Simulation summary

α-cristobalite SiO2(101) slab bearing 4.9 single silanols (≡Si-OH) per square nanometer of surface, band of the antisymmetric C-H stretch of CH2 bonded to two C (mixed with the C-H stretch of CH bonded to two C and Ir; 3 modes per cell) at the reacting site after the step O-H* + Ir(EtCp)(cod) → O-Ir(cod)* + EtCpH (cod = 1,5-cyclooctadiene), 1.6 nm² cell | PBEsol (remark: another conformer than in r2SCAN+rVV10; the product may have lower forms) | average length of the bonds undergoing the stretching vibration: 1.104 angstrom